Calculated properties

Calculations on the (11-20) facet of rhombohedral Li3InGa (R3m, rhombohedral) (11.5 Å thin film) with DFT (PBE) yield a surface energy of 0.68 J m⁻². With CHGNet 0.3.0 (machine-learned potential), we obtain for rhombohedral FeNiHfTiO6 (R3, rhombohedral) a volume per atom of 11.3 A^3/atom. With PBE+D4, we obtain for the (11-20) facet of rhombohedral GaAlNP (R3m, rhombohedral) (3.5 Å thin film) an electron affinity of 4.13 eV. With DFT (r2SCAN), we obtain for the (100) facet of tetragonal AgInSe2 (P4/nmm, tetragonal) (7.9 Å thin film) an electron affinity of 4.66 eV. With r²SCAN+rVV10, we obtain for the point defect v_{O}[0] in monoclinic Si2COS (Cc, monoclinic) (vs. pure elements, 30 atoms/cell) (remark: doubtful: it includes the strain energy of another functional's geometry) a defect formation enthalpy ΔH_f of 5.43 eV. With PET-OMat-S (machine-learned potential), we obtain for Pd substituting for Pt in Pt (Fm-3m) (1 in 27) a substitution energy of -0.13 eV. With DFT (PBEsol), we obtain for the point defect B_{N} in rhombohedral TaNb2N3 (R32, rhombohedral) ((0001)-oriented, in-plane biaxial strain of -1%, 1 of 12 sites doped) an a of 5.026 Å, a cell length c of 8.630 Å, a ⟨d_NN⟩ (dopant site, 6-fold coordination) of 2.220 Å and a volumetric strain based on volume per atom of 0.118 %. With DFT (PBE), we obtain for the point defect Li_{Be} (site 1 of 2) in tetragonal Be3ZnO4 (I-42m, tetragonal) ((001)-oriented, in-plane biaxial strain of +0.5%, 1 of 15 sites doped) a computed maximum bandgap in the neighbourhood of the Fermi energy of 4.271 eV and a computed highest occupied to lowest unoccupied eigenvalue gap of 0.000 eV. With DFT (r2SCAN), we obtain for orthorhombic InNa3O2 (Pmmm, orthorhombic) a density of states N(E) averaged over approximately E_F ± 0.4 eV of 0.233 states/eV per atom. Calculations on the (110) facet of chalcopyrite CuInS2 (9.9 Å thin film) with DFT (r2SCAN) (remark: doubtful: it includes the strain energy of another functional's geometry) yield a surface energy of 0.51 J m⁻². Calculations on Se substituting for As (site 3 of 3) in Al2AsSb (P1) (1 in 6) with DFT (PBE) yield an a of 4.270 Å, a b-axis length of 7.346 Å, a cell length c of 11.15 Å, a ⟨d_NN⟩ (dopant site, 4-fold coordination) of 2.649 Å and a volumetric strain based on volume per atom of 0.988 %. With DFT (PBEsol), we obtain for the (100) facet of orthorhombic TiVO4 (Cmmm, orthorhombic) (6.4 Å thin film) a surface energy of 0.34 J m⁻².